Computed values

C2H14N2O6P2 [P21/c] / r²SCAN+rVV10 / electron mass (along a) 0.84 m_e / electron mass (along b) 1.1 m_e / electron mass (normal to the ab plane) 1.6 m_e
tavorite FLiMgO₄S / r2SCAN meta-GGA / electron mass (at 25° from [1−10]) 0.54 m_e / electron mass (across that direction) 0.58 m_e